At the PBEsol level, a neutral phosphorus self-interstitial (P<sub>i</sub>) in WZ InP (36-atom supercell, P-rich conditions) shows a defect formation energy of 2.63 eV.